Simulation summary

When tetragonal MgZr₁₂Al₃ in P4/mmm, No. 123 is calculated with r2SCAN meta-GGA, the plasma frequency is 2.92 eV, the rms electron group velocity at E_F is 2.85 ×10⁵ m/s, the ρ_0λ product is 17.6 ×10⁻¹⁶ Ω m², the minimum plasma frequency is 2.90 eV, the maximum plasma energy ħω_p is 2.98 eV and the product of resistivity and electron mean free path along the most favourable axis is 17.5 ×10⁻¹⁶ Ω m². We ran r2SCAN meta-GGA on tetragonal CaNi₄AsP₂ in P4/mmm, No. 123 and found that its mean atoms-in-molecules (AIM) charge on Ca is 1.38 e, its mean atoms-in-molecules (AIM) charge on Ni is 0.07 e, its mean atoms-in-molecules (AIM) charge on As is -0.33 e and its mean atoms-in-molecules (AIM) charge on P is -0.67 e. When monoclinic Sr₂HfCl₈ in C2/m, No. 12 is calculated with r2SCAN+rVV10, the energy separation between the two highest valence bands is 0.08 eV. When orthorhombic Nb₂WPd in Cmmm, No. 65 is calculated with r2SCAN meta-GGA, the nearest-neighbour spacing d(Nb–Nb) is 2.76 angstrom, the nearest-neighbour spacing d(Pd–Pd) is 2.76 angstrom and the nearest-neighbour spacing d(W–W) is 2.76 angstrom. We ran r2SCAN meta-GGA on hexagonal Mg₂Ni₇Al₁₂ in P6̄, No. 174 and found that its imaginary part of the dielectric constant due to interband transitions at 0.5 eV is 86, its imaginary part of the dielectric constant due to interband transitions at 0.75 eV is 59, its imaginary part of the dielectric constant due to interband transitions at 1 eV is 44, its imaginary part of the dielectric constant due to interband transitions at 1.25 eV is 32, its imaginary part of the dielectric constant due to interband transitions at 1.5 eV is 30 and its imaginary part of the dielectric constant due to interband transitions at 2 eV is 20. We ran r2SCAN+rVV10 on rhombohedral Ba₃LuYS₆ in R3̄c, No. 167 and found that its electron effective mass m* is 1.00 m_e. We ran r2SCAN meta-GGA on tetragonal FeNi₂RhN in P4/mmm, No. 123 and found that its imaginary part of the dielectric constant due to interband transitions at 0.5 eV is 55, its imaginary part of the dielectric constant due to interband transitions at 0.75 eV is 37, its imaginary part of the dielectric constant due to interband transitions at 1 eV is 33, its imaginary part of the dielectric constant due to interband transitions at 1.25 eV is 30, its imaginary part of the dielectric constant due to interband transitions at 1.5 eV is 22 and its imaginary part of the dielectric constant due to interband transitions at 2 eV is 17. When monoclinic Rb₂ScSi₄O₁₀F in P2₁/m, No. 11 is calculated with r2SCAN meta-GGA, the mean atoms-in-molecules (AIM) charge on Rb is 0.89 e, the mean atoms-in-molecules (AIM) charge on Sc is 2.23 e, the mean atoms-in-molecules (AIM) charge on Si is 3.34 e, the mean atoms-in-molecules (AIM) charge on O is -1.65 e and the mean atoms-in-molecules (AIM) charge on F is -0.81 e. We ran r2SCAN+rVV10 on monoclinic Cs₂CuCrS₄ in C2/c, No. 15 and found that its minimum Cr–S interatomic distance is 2.14 angstrom, its minimum Cu–S interatomic distance is 2.26 angstrom and its minimum Cs–S interatomic distance is 3.41 angstrom. When orthorhombic Sr₂Co₂O₅ in Ima2, No. 46 is calculated with r2SCAN+U, the imaginary part of the dielectric constant due to interband transitions at 3 eV is 3.8 and the imaginary part of the dielectric constant due to interband transitions at 5 eV is 1.6. We ran r2SCAN meta-GGA on monoclinic Sc₂Cu₂P₃ in C2/m, No. 12 and found that its plasma frequency is 1.26 eV, its rms electron group velocity at E_F is 3.48 ×10⁵ m/s, its ρ_0λ product is 120 ×10⁻¹⁶ Ω m², its minimum plasma frequency is 0.95 eV, its maximum plasma energy ħω_p is 1.53 eV and its product of resistivity and electron mean free path along the most favourable axis is 85.5 ×10⁻¹⁶ Ω m². We ran r2SCAN+rVV10 on hexagonal Ni₂AsTe₂ in P6₃/mmc, No. 194 and found that its CIELAB lightness L* is 82, its a* coordinate in CIELAB color space is -5, its yellowness (b*) is 7 and its chroma (C*_ab) is 8.